Within RPBE//r2SCAN+rVV10, the reaction Si2H6(g) → Si2H5* + H* (dissociative adsorption) at the two atoms of one dimer (bare Si and bare Si) on clean silicon (001) surface with a 2×1 reconstruction (2.36 nm² cell) (remark: not checked against measurements) is found to have an adsorption energy of the reactant before it reacts (negative values mean binding) of 0.14 eV and a reaction energy from separated reactants to product of -1.59 eV.